First-principles data

DFT-PBEsol run on Pd5PtSi3 [Cm], neutral Pd-site vacancy (V_{Pd}) (site 3 of 3), supercell size: 27 atoms finished: density of states N(E) averaged over approximately E_F ± 0.4 eV = 0.212 states/eV per atom
DFT (LDA) run on Nb3C2I [P-3m1], W-for-Nb substitution (W_{Nb}) (3-fold site), 16.7% W doping finished: density of states N(E) averaged over approximately E_F ± 0.4 eV = 0.508 states/eV per atom
DFT-PBE run on ReMoSe3S, two-dimensional (2D) nanosheet finished: density of states N(E) averaged over approximately E_F ± 0.4 eV = 0.413 states/eV per atom, mixing energy relative to isostructural MoReS4 and MoReSe4 sheets = 7.198 meV/atom
PBE+D3(BJ) run on rock-salt tin monoarsenide [Fm-3m], neutral As-on-Sn antisite (As_{Sn}), supercell size: 32 atoms finished: density of states N(E) averaged over approximately E_F ± 0.4 eV = 0.361 states/eV per atom